Simulation summary

formula, case, functional, remark, transition-state energy relative to the separately adsorbed reactants [eV]
surface reaction CH2CHCCH2* + O* ⟶ CH2CCHCH* + OH* on the Rh(111) slab, -, RPBE//rev-vdW-DF2, -, 1.60
reaction Mo(N(CH3)2)2* + H* → Mo(N(CH3)2)* + HN(CH3)2* on Si-terminated tetragonal MoSi2(112), -, r2SCAN+rVV10//rev-vdW-DF2, the same calculation in rev-vdW-DF2 missed its lab check, 1.85
"HI* + O* → OH* + I* on Al3Sc (111), mixed Al–Sc terminated surface", -, rev-vdW-DF2, this method missed its lab check, 0.17
the reaction MoO2Cl2* + Si* → MoO2Cl* + SiCl* on Mo(110), -, RPBE//rev-vdW-DF2, "only an estimate, as no saddle converged", 1.38
reaction Ru(Cp)* + O* → Ru* + cyclo[CH(O)CHCHCHCH]* on Ru(0001), -, rev-vdW-DF2, "this method missed its lab check; the saddle is only one stage's, and another may be higher; DFT didn't follow the whole path", 2.38
H transfer from H2O* to Me-amd* to form HMe-amd* and OH* on Cu(111), "HMe-amd: N,N'-dimethylacetamidine, Me-amd: N,N'-dimethylacetamidinate", rev-vdW-DF2, this method missed its lab check, 0.11
surface reaction CH2CHCH2* + O* ⟶ CH2CCH2* + OH* on the Ir(211) slab, -, r2SCAN+rVV10//rev-vdW-DF2, the same calculation in rev-vdW-DF2 missed its lab check; a much lower path may exist, 2.27
reaction between adsorbed H2O and one oxygen adatom giving 2 surface-bound OH species on the silicon-terminated (111) face of NiSi2, -, r2SCAN+rVV10//rev-vdW-DF2, the same calculation in rev-vdW-DF2 missed its lab check, 0.03